Simulation summary

1. half-Heusler PtTiGe, +1% uniaxial strain along [111]: r²SCAN calculated smallest direct gap 1.944 eV
2. Ag2ZnSnTe4 (I-4), +1.5% biaxial strain in the (001) plane: GGA-PBEsol strain energy Es 1.930 meV atom⁻¹, average in-plane stress (tensile positive) 0.658 GPa
3. trigonal Zn2Cu2LaMg (P-3m1, no. 164), on the lattice of MgLaAu2Zn2: GGA-PBEsol lowest Γ-point phonon frequency excluding acoustic modes (imaginary reported as negative) 72.11 cm⁻¹
4. cubic NbLuO4 (F-43m, no. 216): r2SCAN+D3(BJ) (remark: doubtful) harmonic mean of the directional hole effective masses 2.017 m_0
5. hexagonal Ba3B2Hf3O12 (P-62m, no. 189): GGA-PBEsol elastic stiffness c33 255.8 GPa, elastic stiffness c44 23.28 GPa, Poisson's ratio (Voigt–Reuss–Hill average) 0.345, aggregate compressional wave velocity VP 5.469 km s⁻¹, speed of sound (shear waves, polycrystal) 2.659 km s⁻¹, Debye characteristic temperature from elastic data 368.5 K
6. Al2BP2As (I-4m2), +1% uniaxial strain along [100]: GGA-PBEsol (remark: without LO-TO splitting) maximum zone-center phonon frequency (no LO-TO splitting) 625 cm⁻¹
7. hexagonal Al4Ag (P-6m2, no. 187): MS1 cell volume per atom 16.5 Å³ per atom
8. tetragonal CdBa2Te2F2 (P-4m2, no. 115), on the lattice of Ba2ZnTe2F2: WC calculated E_gap 1.76 eV